hexagonal ordered Mo₀.₅W₀.₅SSe [P6̄m2, #187] by PBE+D3(BJ) -> density 7.493 g/cm³, mean distance to the nearest neighbour 2.467 Å, lattice constant a 3.211 Å, lattice constant c 12.46 Å, mean distance from the W site to its 6 nearest neighbours 2.420 Å
cubic Ag2O [Pn-3m], +0.8% biaxial strain in the (110) plane by PBEsol -> density 7.403 g/cm³, mean distance to the nearest neighbour 2.036 Å, shortest distance from Ag to its first shell of neighbours 2.036 Å, longest distance from Ag to its first shell of neighbours 2.037 Å, strain normal to the (110) plane -1.667 % [measured: unstrained Ag2O (cubic, Pn-3m): density 7.143 g/cm³ (289.8 K)]